With PW6B95-D3(BJ)//ωB97X-D3(BJ), we obtain for the gas-phase reaction Ru(C2H5)Cp(CO)2 + SiH3NHSiH3 → Ru(N(SiH3)2)Cp(CO)2 + C2H6 (second reactant: a molecular model of an imide bridge; surface modeled: silicon nitride) (remark: not checked against measurements) an enthalpy change from reactants to products at 298 K of -20.8 kJ/mol.
Calculations on cleavage along a (100) plane doped with Mg at Cu sites in Cu [Fm-3m] (3.92 Mg per nm² or 1 per 4 primitive cells of the plane, neutral cell, cut between atomic planes 1.79 Å apart) with RPBE on rescaled r²SCAN geometries (remark: not checked against measurements) yield an energy per unit cross-sectional area to cleave into two relaxed surfaces of 2.23 J/m2.